| Compound | Symmetry | Theory | Result |
|---|---|---|---|
| Sc<sub>6</sub>MoBi<sub>2</sub> | P-62m, no. 189 | r2SCAN | n(Bi 6p) per atom summed over filled states 4.1; E<sub>F</sub>-referenced center of mass of the occupied Bi 6p partial DOS -3.06 eV |
| Ag<sub>2</sub>GaAl<sub>4</sub> | R-3m, no. 166 | r2SCAN | n(Ag 4d) per atom summed over filled states 9.8; E<sub>F</sub>-referenced center of mass of the occupied Ag 4d partial DOS -5.90 eV; n(Ga 4s) per atom summed over filled states 1.1; E<sub>F</sub>-referenced center of mass of the occupied Ga 4s partial DOS -5.86 eV; n(Ga 4p) per atom summed over filled states 2.0; E<sub>F</sub>-referenced center of mass of the occupied Ga 4p partial DOS -4.61 eV |